r2SCAN run on Pd2CoSn4 (space group C2/m), +3% biaxial strain in the (001) plane finished: volume = 20.5 Å³ per atom